crystal, space group, functional, electronic permittivity
PbBi2Si2O8, R-3m, DFT (r2SCAN), 5.53